First-principles data

r²SCAN+rVV10 gives scandium digermanide (Cmcm, No. 63) a density of 5.79 g/cm³, an energy above competing phases of 5 meV/atom, a cohesive energy of 4.72 eV/atom and a states at Fermi level of 0.35 per eV per atom.
r²SCAN+rVV10 predicts that ordered Cd0.25Zn0.75O (R3m, No. 160) has a density of 6.08 g/cm³, an energy above competing phases of 44 meV/atom and a cohesive energy of 3.73 eV/atom.
r2SCAN gives Ni3Zn (Pm-3m, No. 221) a density of 9.10 g/cm³, an energy above competing phases of 22 meV/atom, a cohesive energy of 3.96 eV/atom and a states at Fermi level of 0.62 per eV per atom.
r2SCAN predicts that BBiCa3O3 (P63/mmc, No. 194) has a density of 4.33 g/cm³, an energy above competing phases of -37 meV/atom and a cohesive energy of 5.45 eV/atom.